V_O close to the interface of SiO2 with unstrained Si0.25Ge0.75(001), a-SiO2 side, 3.1 Å from interface 1, site with 2 Si nearest neighbors by r2SCAN (remark: one site in one model; one charge is only metastable; not converged with the cell's size; the same calculation in HSE06 missed its lab check) → +2/+1 trap level above the Si0.25Ge0.75 valence band edge -0.99 eV, +2/0 trap level above the Si0.25Ge0.75 valence band edge -1.89 eV, +1/0 trap level above the Si0.25Ge0.75 valence band edge -2.78 eV